{"compound": "C2HfTa", "space_group": "R-3m, no. 166", "system": "neutral vacant C site, 28-atom cell, from the pure elements", "method": "MACE-MPA-0 (machine-learned potential)", "ΔE_f [eV]": 1.23}
{"compound": "BeO4Te", "space_group": "I-4, no. 82", "system": "B replacing Be, 1 in 5", "method": "mBJ", "total spin moment per cell [Bohr magnetons]": 0.926, "largest local spin magnetic moment μ_spin [Bohr magnetons]": 0.036}
{"compound": "MoRu4", "space_group": "P-6m2, no. 187", "system": "Co replacing Ru (site 3 of 5), 4.17% Co", "method": "PBEsol", "a-axis length [Å]": 2.704, "cell parameter along the c axis [Å]": 21.51, "average distance from the dopant site to its 12 nearest neighbors [Å]": 2.648, "relative change in mean atomic volume [%]": -0.715}
{"compound": "HgZnSeTe", "space_group": "P3m1", "system": "(11-20) surface, 12.9 Å film", "method": "SCAN", "electron affinity [eV]": 4.65}
{"compound": "As2Ta (001)", "space_group": "C2/m, no. 12", "system": "13.5 Å film", "method": "PBEsol", "surface formation energy [J m⁻²]": 2.07}
{"compound": "wurtzite CdTe (10-10)", "space_group": "P6_3mc, no. 186", "system": "15.7 Å film", "method": "LDA", "ionisation energy [eV]": 5.38, "measured": "CdTe (F-43m): ionisation energy = 5.8 eV"}
{"compound": "SnSi4C5", "space_group": "P3m1", "system": "neutral C-on-Si antisite (site 2 of 4), 40-atom cell, from the pure elements", "method": "PBEsol", "ΔE_f [eV]": 4.47}
{"compound": "AlBSb2", "space_group": "R3m", "system": "neutral B vacancy, 28-atom cell, from the pure elements", "method": "r²SCAN", "ΔE_f [eV]": -0.59}
{"compound": "ZrTiO4", "space_group": "C2/m", "system": "(100) surface, 12.1 Å film", "method": "PBEsol", "mean nearest-neighbor separation [Å]": 1.911, "z_max − z_min of the slab's atomic positions [Å]": 10.56, "shortest interatomic distance [Å]": 1.798}
{"compound": "ordered CdS0.5Se0.5", "space_group": "Cm, no. 8", "system": "neutral interstitial S, 36-atom cell", "method": "r²SCAN", "maximum host-atom displacement Δr_max [Å]": 1.140}
{"compound": "Ti", "space_group": "P6/mmm", "system": "neutral Ti vacancy (14-fold site), 36-atom cell", "method": "r²SCAN", "DOS near E_F (about ±0.4 eV) [states/eV per atom]": 1.101}
{"compound": "O6RuSr2Zr", "space_group": "I4/m, no. 87", "method": "LAK", "DOS near E_F (about ±0.4 eV) [states/eV per atom]": 0.257, "spin polarisation in the vicinity of the Fermi level [%]": -99.96, "largest local spin magnetic moment μ_spin [Bohr magnetons]": 1.514}
{"compound": "CoCuV (010)", "space_group": "Imm2, no. 44", "system": "3.5 Å film", "method": "r2SCAN+rVV10", "D(E_F) [states/eV per atom]": 0.843}
{"compound": "ILiO3", "space_group": "P3, no. 143", "system": "Sn replacing I, 1 in 6", "method": "SCAN", "remark": "doubtful: it includes the strain energy of another functional's geometry", "substitution energy [eV]": -0.21}
{"compound": "Fe (111)", "space_group": "Fm-3m, no. 225", "system": "9.8 Å film", "method": "EAM (force field)", "surface formation energy [J m⁻²]": 1.43, "measured": "Fe (phase not stated): mean surface energy = 2.1 J/m² (generally measured just below melting point)"}
{"compound": "CoIr (10-10)", "space_group": "P6_3/mmc, no. 194", "system": "6.9 Å film", "method": "PBE", "remark": "not the ground state", "surface formation energy [J m⁻²]": 2.26}